First-principles data

Q: What does r2SCAN+rVV10 give for an isolated silicon atom adsorbed on the graphene basal plane?
A: The distance to the closest C atom at the transition state for the easiest surface hop is 2.32 angstrom, the adatom height at the transition state of the easiest hop, relative to the clean surface's outermost atom is 2.42 angstrom, the Bader charge at the transition state of the lowest-barrier hop is 0.17 e and the magnitude of the adatom's Hirshfeld magnetic moment (spin only) at the easiest hop's transition state is 1.41 μ_B.

Q: What does GGA-PBEsol give for Ge on Si's site in TiSi2 (Cmcm) (the 4c Si site whose nearest neighbor is Si at 2.38 Å) (remark: not checked against measurements)?
A: The formation energy above that of the most favorable Ge site, at the Ti-rich extreme where the formation energy of a native defect falls to zero is 0.00 eV, the formation energy above that of the most favorable Ge site, at the Si-rich extreme where the formation energy of a native defect falls to zero is 0.00 eV and the formation energy relative to the most stable Ge site, at the midpoint of the chemical potential range is 0.00 eV.

Q: What does ωB97M-V/SMD//B3LYP-D4 give for F⁻-promoted aqueous Si-Si hydrolysis in SiH(SiH3)2-SiH3 (Si cluster model) (with 3 extra explicit water molecules and 1 M etchant, via an associative route) (remark: this method missed its lab check)?
A: The ΔG of the reactant complex vs. separated reactants (25 °C) is 29.6 kJ mol⁻¹, the free energy of activation from the separated reactants to the first transition state at 25 °C (Si–O bond formation with 2 hydrogen transfers) is 110.5 kJ mol⁻¹, the ΔG(INT1, adduct) at 25 °C relative to separated reactants is 98.4 kJ mol⁻¹, the Gibbs free energy of TS2 (Si–Si bond cleavage) relative to the separated reactants at 25 °C is 123.0 kJ mol⁻¹, the ΔG(IM2) relative to isolated reactants (bond cleaved, new group on central atom, T = 25 °C) is 109.1 kJ mol⁻¹ and the ΔG(TS3, 3 H transfers) vs. separated reactants at 25 °C is 109.7 kJ mol⁻¹.

Task: estimate the rev-vdW-DF2 result for Al(C2H5)F adsorbed on Al-terminated RuAl(100).
Answer: minimum adsorbate–surface Al–Ru distance 2.44 angstrom, shortest Al-Al bond length at the adsorbate/surface interface 2.68 angstrom, minimum adsorbate–surface F–Al distance 1.90 angstrom, r(Al–C) within the adsorbate 1.97 angstrom, r(C–H) within the adsorbate 1.10 angstrom and d_C–C of the adsorbed species 1.53 angstrom

Q: What does r2SCAN+rVV10 give for the reaction La* + Cl* + CH3COOH(g) → La(CH3COO)* + HCl(g) at a top La atom (originally bonded to 8 Cl) on LaCl3(10-10) slab (cell area 1.96 nm²) (remark: not checked against measurements)?
A: The reaction energy of the ligand's uptake is -0.40 eV.

Q: What does PBE0-D3(BJ)/SMD//B3LYP-D4 give for the aqueous cleavage of the Si-O bond of Si(OSiH3)2F-OSiH3 (a cluster model of SiO2) by water (helped by NH4⁺) (with 3 extra explicit water molecules and 1 M etchant, via an associative route) (remark: this method missed its lab check; in ωB97M-V/SMD it lies below a neighboring minimum, so is no barrier from that side)?
A: The ΔG of TS2 vs. separated reactants (H transfer, 25 °C) is 56.2 kJ mol⁻¹, the ΔG‡ for H transfer via TS3 measured from the separated reactants at 25 °C is 63.0 kJ mol⁻¹ and the ΔG(TS4) vs. separated reactants (Si–O cleavage, 25 °C) is 66.0 kJ mol⁻¹.

Task: estimate the r2SCAN with HSE06 band edges + a hydrogenic model with r2SCAN's band mass result for the zinc interstitial (Zn_i) in WO3 (tungsten(VI) oxide) (No. 14) (remark: a lower state may be missing; the host's gap is unsure).
Answer: trap level Et − Ev (2+/+) 3.05 eV, trap depth Ec − Et (2+/+) 0.05 eV, trap level Et − Ev (+/0) 3.09 eV and trap depth Ec − Et (+/0) 0.01 eV

Q: What does optB88-vdW//r2SCAN+rVV10 give for the reaction N-H* + MoCl5 → N-MoCl4* + HCl on a-Si2N2O (NH2: 1.7 nm⁻², OH: 3.4 nm⁻², NH: 3.4 nm⁻²) (supercell area of 1.18 nm²) (remark: r2SCAN+rVV10 missed its lab check on barriers; its edge-sharing tetrahedra may be unusually reactive; one patch of a glass that a learned potential made; the slab has a lower form)?
A: The ETS relative to the separated reactants is -0.51 eV.

Task: estimate the r2SCAN+rVV10 result for benzotriazole adsorbed on α-cristobalite SiO2(101) with 4.9 single silanols per nm² (0.61 intact molecules per nm²).
Answer: total Bader charge summed over the adsorbate atoms, net of nuclear charge 0.06 e and adsorbate-induced shift of the vacuum level -0.34 eV

Task: estimate the r2SCAN on r2SCAN+rVV10 geometries result for intact adsorbed CF3COOH on Ir(111)-(2×2) with 0.25 ML of O in fcc sites (adsorbate coverage of 0.98 per nm²) (remark: at best metastable, as a reacted form is lower; a bond of the surface opens).
Answer: work function (WF) of the surface with the adsorbed species 6.11 eV

Task: estimate the r2SCAN ΔSCF result for an O atom (neighbours Ga at 1.82 Å (which has 4 O), In at 2.07 Å (5 O), In at 2.09 Å (6 O)) in a-In–Ga–Zn–O with cation ratio In:Ga:Zn = 3:1:1 (defect-free, melt-quenched sample 4) (remark: not checked against measurements; a learned potential made the glass).
Answer: O 1s core-level shift (CLS) from the mean O binding energy in the pristine film 0.22 eV

Task: estimate the B2GP-PLYP-D3(BJ)//ωB97X-D3(BJ) result for the gas-phase dissociative electron attachment e⁻ + Ge(allyl)Me3 → Ge(allyl)Me2⁻ + CH3 (remark: not checked against measurements).
Answer: thermodynamic threshold energy at 0 K 1.99 eV

Q: What does HSE06-D3(BJ)//r2SCAN+rVV10 give for the reaction SiCl2(g) → SiCl2* (addition to dangling bonds; the Si atom bridges the two sites) at two neighbouring top atoms (bare Si and bare Si) on otherwise H-covered 4H-SiC(0001) (0.98 nm² cell) (remark: not checked against measurements; its electronic state is in doubt)?
A: The reaction energy with the separated reactants as the zero of energy, to the product is -3.31 eV.

Task: estimate the a collision-limit estimate on r2SCAN-D4//PBE0-D3(BJ) result for the gas-phase reaction SiH3(dmp) → SiH3 + dmp (dmp: 3-dimethylaminopropyl) (remark: not checked against measurements).
Answer: log10(k∞,max/s⁻¹) at 200 °C -16.2, log10(k∞,max/s⁻¹) at 300 °C -9.9 and log10(k∞,max/s⁻¹) at 400 °C -5.5

Q: What does r2SCAN+rVV10 give for the reaction Hf-O + H2 → Hf-H + H-O of one molecule with one Hf-O bond in glassy HfO2 (at the bond with the lowest TS energy found) (remark: barely checked against measurements; a learned potential made the glass; probably about 0.2 eV too low, to judge by coupled cluster on molecules; the search is unsure in glasses with a metal; the attacked bond doesn't fully break; a higher saddle may lie on the way)?
A: The barrier height from the molecule's lowest-energy configuration adjacent to the bond is 0.65 eV.

Task: estimate the harmonic transition-state theory on optB88-vdW//rev-vdW-DF2 result for the reaction Rh(acac)(cod)* → Rh(cyclo[CH2CH2CHCHCH2CHCHCH])(acac)* + H* on Rh(111) precovered with 1.3 acac per nm² (1.57 nm² cell, acac: acetylacetonate, cod: 1,5-cyclooctadiene) (remark: the same calculation in rev-vdW-DF2 missed its lab check on clean surfaces' barriers; any barrier to entering the layer is left out; may be too fast, as any rise to the separated fragments isn't counted).
Answer: log10 of the reactive sticking coefficient at 300 °C, neglecting site blocking by the layer 0.0

Task: estimate the ωB97M-V/C-PCM//B3LYP-D4 result for Si–N bond scission in aqueous Si(OH)3-NHBH2, a molecular model of SiBN, by H2O with the aid of H3PO4 (direct mechanism with no adduct intermediate, 3 additional explicit waters, etchant concentration 1 mol/L) (remark: this method missed its lab check; ωB97M-V's Si-N barriers are far below those from measured etch rates).
Answer: free energy of activation ΔG_act (25 °C, max. rise from reactants or any prior minimum) 94.1 kJ mol⁻¹ and log10 of the Eyring rate constant per bond (s⁻¹) at 25 °C and 1 M etchant -3.7

Task: estimate the HSE06 on r2SCAN geometries result for an H atom (of a hydroxyl; nearest O at 0.973 and 2.20 Å; its O has In at 2.12 Å (which has 5 O), Zn at 2.17 Å (5 O), In at 2.37 Å (6 O)) at interstitial H (charge +1; as a hydroxyl; nearest metals Ga at 2.6 Å, Zn at 2.7 Å, In at 2.7 Å, In at 3.0 Å and In at 3.0 Å) in InGaZnO4 (amorphous, quench rate = 270 K/ps) (remark: such values missed their lab check, which had only other elements; a learned potential made the glass; includes a lasting rearrangement of the glass).
Answer: ²H quadrupolar coupling constant (C_Q) 0.274 MHz and asymmetry parameter η of the electric field gradient tensor 0.02

Q: What does HSE give for a Si dangling bond (backed by two N and one O) near the interface of Si2N2O on Si(001) (3.5 Å into the amorphous Si2N2O from interface 1) (remark: one site in one model; one charge is only metastable; this method missed its lab check)?
A: The ε(0/-1) − E_VBM, a-Si2N2O is 2.98 eV and the trap level (0/-1) below EC of a-Si2N2O is 2.03 eV.

Q: What does r2SCAN+rVV10 give for the band of the Ge-H stretch of GeH2 bonded to two Si (4 modes per cell) at the reacting site before the step H* + H* → H2(g) (with one atom from each of two neighbouring top atoms that aren't dimerised (GeH-H and GeH-H); each site atom also has an outer H) on H:Si(001)-2×1 (simulation cell of 2.4 nm²)?
A: The average length of the bonds undergoing the stretching vibration is 1.535 angstrom and the Cartesian interatomic force constant along the bond is 15.2 eV/Å².

Q: What does optB88-vdW//rev-vdW-DF2 give for the reaction Ni(tmeda)* → Ni(CH3N(CH3)CH2CHN(CH3)CH3)* + H* on Si-terminated NiSi2(111) (tmeda: tetramethylethylenediamine) (remark: the same calculation in rev-vdW-DF2 missed its lab check)?
A: The activation energy (Ea) relative to the adsorbed reactant state is 1.39 eV.

Task: estimate the B3LYP-D4/C-PCM result for the intermediate in the aqueous cleavage of the Si-O bond of Si(CH3)2(OH)-OSi(OH)3 (a cluster model of a low-k organosilicate) by water (helped by H3PO4) (3 further explicit waters, etchant at 1 mol/L, associative path; at this point: adduct).
Answer: Si-O bond distance (bond to the leaving group) 2.005 angstrom

Q: What does r2SCAN + T-matrix and Boltzmann transport give for an antimony-on-phosphorus substitution (Sb_P) in GaP (gallium(III) phosphide) (charge state 0, defect concentration 1×10²⁰ cm⁻³, T = 300 K, within the RTA) (remark: this method missed its lab check)?
A: The frequency at which the cumulative κL reaches 50% of its total is 1.6 THz and the mean free path below which phonons carry 50% of the heat is 420 nm.

Q: What does rev-vdW-DF2 on r2SCAN+rVV10 geometries give for one Ne atom in Si22C22O33H66 supercell representing low-k OSG (SiCOH) with one terminal methyl per Si (site of lowest insertion energy in one supercell, nearest atom of the unperturbed glass 2.48 Å from its center, tightest contact Ne–H 2.69 Å) (remark: not checked against measurements; the glass is a bond-switching model)?
A: The ΔE_sol (free gas → dissolved state, negative if exothermic) is -0.09 eV.

Task: estimate the rev-vdW-DF2 result for adsorbed CH3CH(CH3)CH(CH3)CH3 on Ru(0001).
Answer: change in zero-point vibrational energy (ZPVE) upon adsorption -0.07 eV, q_Bader(ads) 0.01 e, ΔΦ_ads at an area of 1.02 nm² per adsorbate -0.84 eV and maximum harmonic vibrational wavenumber of the adsorbate 3029 1/cm

Q: What does GGA-PBEsol give for interstitial O in a stack with an a-HfO2 dielectric and Ru(0001) top and bottom electrodes (N = 10.5×10¹³ cm⁻², 1.5 Å from the electrode's outermost plane at interface 2) (remark: one site in one model)?
A: The defect-induced gain in Bader electrons of the electrode is -0.91 and the Bader charge of the O atom is -1.16 e.

Q: What does optB88-vdW//r2SCAN+rVV10 give for HfCl4 adsorbed on a full inhibitor layer of acetylacetone (enol) (bound by Hacac + NH2* → C5H7O2* + NH3; 3.4 per nm²), less one molecule per cell, on a-Si3N4 slab terminated by NH2 (4.3 nm⁻²) and NH (4.3 nm⁻²) (supercell area of 1.16 nm²) (remark: not checked against measurements; one patch of a glass that a learned potential made; the slab has a lower form)?
A: The energy of molecular adsorption, with negative values meaning bound is -1.56 eV.

Task: estimate the RPBE//rev-vdW-DF2 result for Co(CH2CHCH2)* → Co* + CH2CHCH2* on the Co(0001) surface (remark: this method puts whole depositions too far uphill).
Answer: reaction energy at infinite separation of the adsorbed species -0.05 eV

Task: estimate the PBEsol on r2SCAN+rVV10 geometries result for V_O at a (10-10) 180° domain wall in wurtzite ZnO (inversion domain boundary of zigzag IDB* type, charge state 0, wall area per defect 101 Å², wall advancing as a flat plane) (remark: not checked against measurements).
Answer: Eb (wall step through the defect, easier direction) 1.385 eV, activation energy for the domain wall to step through the defect (harder direction) 1.410 eV, overall energy barrier for the domain wall to pass the defect, easier direction 1.547 eV, highest overall energy barrier for domain-wall motion past the defect in the harder direction 1.548 eV and domain-wall motion barrier without the defect, for the same wall area 1.460 eV

Q: What does r²SCAN give for one F atom replacing one O atom in a-Ga2O3 (defect charge +1, fluoride anion with Ga–F bonds of 1.98 Å, 2.03 Å and 2.11 Å) (remark: a learned potential made the glass)?
A: The maximum harmonic wavenumber ν̃_max of the defect atoms, host held fixed is 398 1/cm and the q_Bader of that F is -0.80 e.

Q: What does HSE give for N substituting for Se beside an empty Se site in the other Se sublayer of an unsupported 2H-MoSe2 monolayer (remark: not checked against measurements)?
A: The binding energy Eb (isolated defects minus complex) for neutral defects is 1.20 eV.

Task: estimate the ωB97M-V/SMD//B3LYP-D4 result for the aqueous reaction CH3C(O)OOH + Ge(OH)(GeH3)2(SiH3) → CH3COOH + Ge(OH)(GeH3)2(OSiH3) (undissociated molecules at 1 mol/L in pure water, no explicit solvent) (remark: checked against only a few measurements).
Answer: change in Gibbs energy on reaction at 25 °C -447.8 kJ mol⁻¹ and electronic energy change of the reaction -454.0 kJ mol⁻¹